Formula  Symmetry  Method  Result
barium tin oxide (Ba3Sn2O7)  I4/mmm  a calculation of effective masses (r²SCAN on HSE06's structure, without spin-orbit coupling)  energy separation between the VBM and the opposite-spin valence band edge 0.00 eV
Ba2ZnMoO6  Fm-3m  a calculation of effective masses (r²SCAN on HSE06's structure, without spin-orbit coupling)  energy separation between the VBM and the opposite-spin valence band edge 0.00 eV
WS2  P63/mmc  a calculation of effective masses (r²SCAN on HSE06+D3's structure, without spin-orbit coupling)  energy separation between the VBM and the opposite-spin valence band edge 0.00 eV
IrTe6Cl3  R-3c  r²SCAN+D4  energy separation between the VBM and the opposite-spin valence band edge 0.00 eV
otavite (cadmium carbonate)  R-3c  a calculation of effective masses (r²SCAN on HSE06's structure, without spin-orbit coupling)  energy separation between the VBM and the opposite-spin valence band edge 0.00 eV
Sr3SnSeS3  Cm  a calculation of effective masses (r²SCAN on HSE06's structure, without spin-orbit coupling)  energy separation between the VBM and the opposite-spin valence band edge 0.00 eV; r2SCAN mean effective mass m* of the heavier carrier type 0.19 m0
chalcopyrite AgFeSe2  -  a calculation of effective masses (r²SCAN on HSE06's structure, without spin-orbit coupling)  energy separation between the VBM and the opposite-spin valence band edge 0.00 eV
copper scandium sulfide (CuScS2)  P3m1  a calculation of effective masses (r²SCAN on HSE06's structure, without spin-orbit coupling)  energy separation between the VBM and the opposite-spin valence band edge 0.00 eV; r2SCAN mean effective mass m* of the heavier carrier type 1.02 m0